Simulation summary

CaBr2 (C2/c, No. 15) by r²SCAN+rVV10 => formation energy per atom -2.28 eV/atom; vs expt.: CaBr2 (Pnnm): formation enthalpy -682.8 kJ/mol, or -2.359 eV/atom
Ca2PdPt2Be (Pbcm, No. 57) by r2SCAN meta-GGA => formation energy per atom -0.84 eV/atom
TlPb7Cl15 (R3m, No. 160) by r²SCAN+rVV10 => formation energy per atom -1.38 eV/atom
Ba2PrBiO6 (P21/c, No. 14) by DFT (PBE) => formation energy per atom -2.32 eV/atom
CuBS2 (P-4m2) by r2SCAN meta-GGA => formation energy per atom -0.35 eV/atom
Tl2AgGaF6 (I4/m) by r2SCAN meta-GGA => formation energy per atom -2.23 eV/atom
LaCu2Si2 (I4/mmm) by r2SCAN meta-GGA => formation energy per atom -0.61 eV/atom
Sr2CdBr6 (R-3m, No. 166) by HSE06+D3 => formation energy per atom -1.85 eV/atom
Cs4Sn3I2Br10 (Cm) by r²SCAN+rVV10 => formation energy per atom -1.33 eV/atom
FeSi4P4 (P1, No. 1) by DFT (PBE) => formation energy per atom -0.30 eV/atom
KSi2BO6 (R3, No. 146) by r2SCAN meta-GGA => formation energy per atom -2.79 eV/atom
BaAg2PbS4 (I222, No. 23) by HSE06 hybrid DFT => formation energy per atom -0.74 eV/atom